First-principles data

Compound & Case & Method & Remark & Result \\
\hline
an isolated pair of neutral Os atoms & lowest electronic state found, relative to the separate atoms & scalar-relativistic LDA & not checked against measurements; lacks spin-orbit coupling, which matters here & E_int at R = 1.8 Å -4.212 eV; E_int at R = 2 Å -6.362 eV \\
isolated Ne⁰–Ti⁰ atom pair & zero of energy at infinitely separated atoms, lowest electronic state obtained & scalar-relativistic PBE0 & not checked against measurements & E_int at R = 0.4 Å 983.2 eV; E_int at R = 0.45 Å 712.8 eV; E_int at R = 0.5 Å 515.2 eV; E_int at R = 0.6 Å 280.8 eV; E_int at R = 0.7 Å 164.9 eV; E_int at R = 0.8 Å 103.6 eV \\
an isolated pair of neutral Cu and Ba atoms & lowest electronic state found, relative to the separate atoms & scalar-relativistic MP2 & not checked against measurements; less sure, as one determinant describes the pair poorly & E_int at R = 1.2 Å 64.62 eV; E_int at R = 1.3 Å 41.89 eV; E_int at R = 1.4 Å 27.09 eV; E_int at R = 1.5 Å 17.49 eV; E_int at R = 1.6 Å 11.26 eV; E_int at R = 1.8 Å 4.334 eV \\
isolated Na⁰–Tl⁰ atom pair & zero of energy at infinitely separated atoms, lowest electronic state obtained & scalar-relativistic r²SCAN & not checked against measurements; lacks spin-orbit coupling, which matters here & E_int at R = 1.5 Å 15.18 eV; E_int at R = 1.6 Å 10.47 eV; E_int at R = 1.8 Å 5.099 eV; E_int at R = 2 Å 2.369 eV; E_int at R = 2.2 Å 0.892 eV; E_int at R = 2.4 Å 0.107 eV \\
isolated H⁰–Sn⁰ atom pair & zero of energy at infinitely separated atoms, lowest electronic state obtained & scalar-relativistic r²SCAN & not checked against measurements & E_int at R = 0.05 Å 9349.9 eV; E_int at R = 0.07 Å 5837.4 eV; E_int at R = 0.1 Å 3391.3 eV; E_int at R = 0.125 Å 2343.4 eV; E_int at R = 0.15 Å 1706.6 eV; E_int at R = 0.2 Å 1014.8 eV \\
isolated Zn⁰–Te⁰ atom pair & zero of energy at infinitely separated atoms, lowest electronic state obtained & scalar-relativistic r²SCAN & not checked against measurements & E_int at R = 1.3 Å 41.03 eV; E_int at R = 1.4 Å 26.13 eV; E_int at R = 1.5 Å 16.45 eV; E_int at R = 1.6 Å 10.07 eV; E_int at R = 1.8 Å 3.079 eV; E_int at R = 2 Å 0.170 eV \\
isolated Mg⁰–Rb⁰ atom pair & zero of energy at infinitely separated atoms, lowest electronic state obtained & scalar-relativistic Hartree-Fock & not checked against measurements & E_int at R = 1.1 Å 69.47 eV; E_int at R = 1.2 Å 50.24 eV; E_int at R = 1.3 Å 36.35 eV; E_int at R = 1.4 Å 26.43 eV; E_int at R = 1.5 Å 19.42 eV; E_int at R = 1.6 Å 14.51 eV \\
isolated Be⁰–Hf⁰ atom pair & zero of energy at infinitely separated atoms, lowest electronic state obtained & scalar-relativistic PBE0 & not checked against measurements; lacks spin-orbit coupling, which matters here & E_int at R = 0.7 Å 156.0 eV; E_int at R = 0.8 Å 95.69 eV; E_int at R = 0.9 Å 59.02 eV; E_int at R = 1 Å 36.60 eV; E_int at R = 1.1 Å 22.99 eV; E_int at R = 1.2 Å 14.77 eV \\
an isolated pair of neutral K and Sr atoms & lowest electronic state found, relative to the separate atoms & scalar-relativistic MP2 & not checked against measurements & E_int at R = 0.9 Å 214.3 eV; E_int at R = 1 Å 144.3 eV; E_int at R = 1.1 Å 100.9 eV; E_int at R = 1.2 Å 72.19 eV; E_int at R = 1.3 Å 51.33 eV; E_int at R = 1.4 Å 37.34 eV \\
isolated Cr⁰–La⁰ atom pair & zero of energy at infinitely separated atoms, lowest electronic state obtained & scalar-relativistic CCSD(T) & not checked against measurements & E_int at R = 0.4 Å 3986.7 eV; E_int at R = 0.45 Å 2851.3 eV; E_int at R = 0.5 Å 2038.8 eV; E_int at R = 0.6 Å 1095.9 eV; E_int at R = 0.7 Å 640.7 eV; E_int at R = 0.8 Å 394.4 eV \\
isolated Cd⁰–I⁰ atom pair & zero of energy at infinitely separated atoms, lowest electronic state obtained & scalar-relativistic PBE0 & not checked against measurements & E_int at R = 2.4 Å -0.963 eV; E_int at R = 2.6 Å -1.343 eV \\
isolated Sb⁰–Ir⁰ atom pair & zero of energy at infinitely separated atoms, lowest electronic state obtained & scalar-relativistic MP2 & not checked against measurements; lacks spin-orbit coupling, which matters here & E_int at R = 1.8 Å 3.075 eV; E_int at R = 2 Å -2.556 eV; E_int at R = 2.2 Å -4.307 eV \\
isolated C⁰–Co⁰ atom pair & zero of energy at infinitely separated atoms, lowest electronic state obtained & scalar-relativistic ωB97M-V & not checked against measurements & E_int at R = 1.4 Å -2.280 eV \\
an isolated pair of neutral N and Sn atoms & lowest electronic state found, relative to the separate atoms & scalar-relativistic MP2 & not checked against measurements & E_int at R = 1.6 Å -0.686 eV; E_int at R = 1.8 Å -1.872 eV \\
isolated Ge⁰–Sn⁰ atom pair & zero of energy at infinitely separated atoms, lowest electronic state obtained & scalar-relativistic LDA & not checked against measurements & E_int at R = 0.7 Å 758.4 eV; E_int at R = 0.8 Å 463.7 eV; E_int at R = 0.9 Å 281.7 eV; E_int at R = 1 Å 171.1 eV; E_int at R = 1.1 Å 105.2 eV; E_int at R = 1.2 Å 65.53 eV \\
isolated Al⁰–Ta⁰ atom pair & zero of energy at infinitely separated atoms, lowest electronic state obtained & scalar-relativistic LDA & not checked against measurements & E_int at R = 0.6 Å 737.5 eV; E_int at R = 0.7 Å 429.7 eV; E_int at R = 0.8 Å 267.1 eV \\